## triclinic Al$_6$In$_{17}$ScO$_{36}$ [P1, triclinic]
r2SCAN results
density: 6.43 g/cm³
energy above competing phases: 26 meV/atom
cohesive energy: 5.07 eV/atom

## monoclinic Zn$_7$Hg$_8$YO$_{16}$ [C2/m, monoclinic]
r2SCANh results
density: 9.03 g/cm³
energy above competing phases: 104 meV/atom

## monoclinic KHgO$_3$C$_3$N$_3$ [P2$_1$/c, monoclinic]
r2SCAN+rVV10 results
density: 3.56 g/cm³
cohesive energy: 4.99 eV/atom

## orthorhombic ZnCd$_2$Te$_3$ [Imm2, orthorhombic]
r2SCAN results
density: 5.67 g/cm³
energy above competing phases: 7 meV/atom
cohesive energy: 2.30 eV/atom

## trigonal C$_5$N$_6$ [P3$_2$21, trigonal]
r2SCAN results
density: 1.45 g/cm³
energy above competing phases: 559 meV/atom
cohesive energy: 5.52 eV/atom

## trigonal Ti$_6$O [P$\bar{3}$1m, trigonal]
r2SCAN results
density: 4.72 g/cm³
cohesive energy: 5.30 eV/atom
states at Fermi level: 0.624 per eV per atom

## PbSb2O6-type CaSb2O6 [P-31m]
r2SCAN+rVV10 results
density: 5.29 g/cm³
energy above competing phases: -66 meV/atom
cohesive energy: 4.86 eV/atom

## monoclinic RhSc$_{16}$Ca$_7$Se$_{32}$ [C2/m, monoclinic]
r2SCAN results
density: 4.31 g/cm³
energy above competing phases: 43 meV/atom
cohesive energy: 4.91 eV/atom

## orthorhombic Sc$_5$Sb$_4$Te [Immm, orthorhombic]
r2SCAN+rVV10 results
density: 5.55 g/cm³
energy above competing phases: 5 meV/atom
cohesive energy: 4.67 eV/atom
states at Fermi level: 0.25 per eV per atom

## monoclinic Zr$_2$HfO [C2/c, monoclinic]
r2SCAN results
density: 8.84 g/cm³
energy above competing phases: 6 meV/atom
cohesive energy: 6.64 eV/atom
states at Fermi level: 0.30 per eV per atom

## Cu3NbTe2Se2 [Cmm2]
r2SCAN results
density: 5.88 g/cm³
energy above competing phases: 2 meV/atom
cohesive energy: 3.95 eV/atom

## Ba4Mo3O10 [P21], no spin
r2SCAN results
density: 6.38 g/cm³
cohesive energy: 5.73 eV/atom
states at Fermi level: 0.257 per eV per atom

## beta-AgVO3 [Cm]
r2SCAN results
density: 5.51 g/cm³
energy above competing phases: -11 meV/atom
cohesive energy: 5.07 eV/atom
experiment: AgVO3 (orthorhombic): density = 5200 kg/m³, or 5.2 g/cm³

## orthorhombic MnZnCl$_4$ [Cmcm, orthorhombic]
r2SCAN+U+rVV10 results
density: 3.21 g/cm³
energy above competing phases: 25 meV/atom

## tetragonal AlNdGe [I4$_1$md, tetragonal]
r2SCAN results
density: 6.07 g/cm³
energy above competing phases: -61 meV/atom
states at Fermi level: 0.05 per eV per atom

## tetragonal Al$_8$Cu$_4$Dy [I4/mmm, tetragonal]
r2SCAN results
density: 5.41 g/cm³
energy above competing phases: -8 meV/atom
states at Fermi level: 0.25 per eV per atom

## GeTeS [P21/c]
r2SCAN+rVV10 results
density: 4.32 g/cm³
energy above competing phases: 42 meV/atom
cohesive energy: 3.39 eV/atom
experiment: GeTeS (β): density = 4.7 g/cm³ (after shock compression)

## tetragonal FeTa$_4$Ge [P4/mcc, tetragonal]
r2SCAN results
density: 14.45 g/cm³
energy above competing phases: 44 meV/atom
cohesive energy: 6.93 eV/atom
states at Fermi level: 0.57 per eV per atom

## TlV4O10 [C2/m]
r2SCAN+U results
density: 4.62 g/cm³
energy above competing phases: 6 meV/atom

## TlBS2 [R-3m]
r2SCAN+rVV10 results
density: 5.66 g/cm³
energy above competing phases: -30 meV/atom
cohesive energy: 4.26 eV/atom

## cubic SnCa$_6$O$_8$ [Fm$\bar{3}$m, cubic]
r2SCAN results
density: 3.75 g/cm³
energy above competing phases: 14 meV/atom
cohesive energy: 5.54 eV/atom

## monoclinic Al$_2$Ca$_4$Si$_2$O$_{11}$ [C2, monoclinic]
r2SCAN results
density: 3.62 g/cm³
energy above competing phases: 34 meV/atom
cohesive energy: 6.24 eV/atom

## rhombohedral OsTi$_{11}$B$_{24}$ [R$\bar{3}$m, rhombohedral]
r2SCAN results
density: 5.30 g/cm³
energy above competing phases: 55 meV/atom
cohesive energy: 6.77 eV/atom
states at Fermi level: 0.26 per eV per atom

## TiLiSi$_2$O$_6$ clinopyroxene [C2/c, monoclinic]
r2SCAN results
density: 3.23 g/cm³
energy above competing phases: 1 meV/atom
cohesive energy: 6.24 eV/atom

## hexagonal PtTa$_2$C [P6$_3$/mmc, hexagonal]
r2SCAN results
density: 16.68 g/cm³
cohesive energy: 7.97 eV/atom
states at Fermi level: 0.669 per eV per atom

## orthorhombic AlCd$_3$CuTe$_5$ [C222$_1$, orthorhombic]
r2SCAN+rVV10 results
density: 5.64 g/cm³
energy above competing phases: 14 meV/atom
cohesive energy: 2.89 eV/atom

## monoclinic Gd$_2$SCl$_4$ [C2/c, monoclinic]
r2SCAN results
density: 4.85 g/cm³
energy above competing phases: 2 meV/atom
cohesive energy: 4.86 eV/atom

## orthorhombic InBiBa$_2$S$_5$ [Cmc2$_1$, orthorhombic]
r2SCAN+rVV10 results
density: 5.15 g/cm³
energy above competing phases: -21 meV/atom
cohesive energy: 4.30 eV/atom
experiment: density = 5.118 g/cm³ (single crystal, 293 K, X-ray density, single-crystal X-ray diffraction)

## Cu3TaTe2Se2 [Cmm2]
r2SCAN+rVV10 results
density: 6.80 g/cm³
energy above competing phases: 2 meV/atom
cohesive energy: 4.30 eV/atom

## orthorhombic lead hexafluorozirconate [Cmme, orthorhombic]
r2SCAN results
density: 6.07 g/cm³
energy above competing phases: -10 meV/atom
cohesive energy: 5.25 eV/atom
experiment: density = 5.9 g/cm³

## cubic SnNiCoSc [F$\bar{4}$3m, cubic]
r2SCAN results
density: 7.69 g/cm³
energy above competing phases: 22 meV/atom
cohesive energy: 4.63 eV/atom
states at Fermi level: 0.23 per eV per atom

## monoclinic TeOF$_2$ [P2$_1$, monoclinic]
r2SCAN+rVV10 results
density: 5.16 g/cm³
energy above competing phases: -6 meV/atom
cohesive energy: 3.65 eV/atom